Calculated properties

The recoil ejection of MoCl from the surface of Cl/Mo(110) at a coverage of 7.2 atoms/nm² (kick along the outward normal to the group MoCl as a whole with ligands that it shared with its neighbours, which has 10 Mo-Mo, 1 Mo-Cl and 2 Cl-Mo bonds to the surface and whose Mo lies 1.90 Å below the highest atom, 0.84 nm² cell at 0 K, one trajectory after a recoil of 10.42 eV) was studied in r2SCAN molecular dynamics, where its rise of the MoCl (at 14.59 fs) equals 0.56 Å, its rise of the MoCl (at 30 fs) equals 1.08 Å, its rise of the MoCl (at 44.56 fs) equals 1.50 Å, its rise of the MoCl (at 67.12 fs) equals 2.07 Å, its rise of the MoCl (at 88.94 fs) equals 2.55 Å and its rise of the MoCl (at 115.12 fs) equals 3.03 Å.